DFT results

compound, system, method, remark, result
α-cristobalite SiO2(101) with 4.9 single silanols per nm², "reaction O-SiH(NMe2)2* + H2O → O-SiH(NMe2)(OH)* + HNMe2 (co-reactant's ligand exchange; following O-H* + SiH(NMe2)3 → O-SiH(NMe2)2* + HNMe2; the grafted Si is bonded to one O of the surface), 1.63 nm² cell", RPBE//r²SCAN+rVV10, not checked against measurements; other bonds change too; the by-product is still bonded, "product-complex energy relative to the separated reactants (products adsorbed, not yet desorbed) 0.46 eV; energy of desorption of the gaseous product -1.15 eV"
"a-InGaZnO₄ (low density, 5.53 g/cc)", "O atom (bonded to 2 In and 1 Ga; 3.01 Å from the defect) at an O vacancy holding one H (charge -1; as H on metal; the missing O was bonded to 2 In, 1 Ga and 1 Zn; nearest metals Zn at 1.6 Å, In at 2.0 Å, In at 2.7 Å, Ga at 3.3 Å and Zn at 3.4 Å)", LAK on r²SCAN geometries, "such values missed their lab check; a learned potential made the glass; metals trap two of the electrons, and in HSE06 such forms are almost never as stable as charge +1; includes a lasting rearrangement of the glass", ¹⁷O quadrupolar coupling constant C_Q 3.70 MHz
baddeleyite-type hafnium dioxide, point defect Ru_{Hf}, G0W0 from r²SCAN + r²SCAN relaxation energies, less sure for a partly filled d or f shell; the host's gap may be too narrow; not converged with the cell's size; not checked against measurements, charge-state transition level (1-/2-) referenced to the VBM 4.32 eV
the reaction Ru(acac)* + H* → Ru* + Hacac* on Ru(10-15), "Hacac: acetylacetone (enol), acac: acetylacetonate", r²SCAN+rVV10//rev-vdW-DF2, this method puts whole depositions too far uphill, "reaction energy relative to isolated adsorbed species, without coadsorbate interactions 0.60 eV"
SiH₂I adsorbed on the Mo (110) facet, -, optB88-vdW//rev-vdW-DF2, "the same calculation in rev-vdW-DF2 missed its lab check; some starts fell apart, so it may be short-lived", formation energy w.r.t. SiH₄(g) + HI(g) + H₂(g) -2.86 eV
Cl-covered Si(001)-2×1 with rebonded SB steps, "reaction SiH2(g) + Cl* → SiH2Cl* (insertion in a surface bond) at a surface Si atom that is rebonded to a step, 4.73 nm² cell", transition-state theory on RPBE//r²SCAN+rVV10, not checked against measurements; a higher saddle may lie on the way; a structure isn't fully relaxed, "log10 of the number of barrier crossings per second per free site from the gas at 1 Torr, 400 °C 0.8; log10 of the number of barrier crossings per second per free site from the gas at 1 Torr, 600 °C 1.1; log10 of the number of barrier crossings per second per free site from the gas at 1 Torr, 800 °C 1.3; log10 of the number of barrier crossings per second per free site from the gas at 1 Torr, 1000 °C 1.5"